| compound | space group | case | functional | remark | result | measured |
|---|---|---|---|---|---|---|
| BaBi4O6Cl2 | I4/mmm | point defect V_O[0] (next to 2 Bi), 26-site supercell | r²SCAN+D3(BJ) | - | mean density of states in a window of roughly ±0.4 eV centred on EF 0.093 states/eV per atom | - |
| CaRhSi(100) slab | P4/nmm | 6.1 Å thin film | DFT (r2SCAN) | - | specific surface energy 1.24 J m-2 | - |
| ScVB4 | P6/mmm | - | DFT (PBEsol) | - | bulk modulus 244 GPa | - |
| orthorhombic perovskite yttrium scandate(001) slab | - | 5.4 Å thin film | r²SCAN+D3(BJ) | - | calculated electronic band gap 3.86 eV | YScO3 (phase not stated): band gap 5.8 eV (film, co-sputtered on Ge) |
| ordered Sn1.25Ge0.25Si1.5N4 | P1 | - | hybrid DFT (HSE06) | - | ΔH_mix relative to Ge3Si3N8 (Cc) and Sn3Si3N8 (Cc) -11.39 meV atom⁻¹ | - |
| RhPtNi2 | I-4m2 | (100) surface, 3.6 Å film | optB88-vdW | doubtful: it includes the strain energy of another functional's geometry | specific surface energy 2.41 J m-2 | - |
| Ti5IrGa2(100) slab | I4/mmm | 11.3 Å thin film | DFT (r2SCAN) | - | specific surface energy 1.94 J m-2 | - |
| BaMgLa2O5 | Immm | point defect V_La[0], 45-site supercell | r²SCAN+D3(BJ)-ATM | - | net μ_spin per cell 3 Bohr magnetons; largest atomic spin magnetic moment 0.556 Bohr magnetons | - |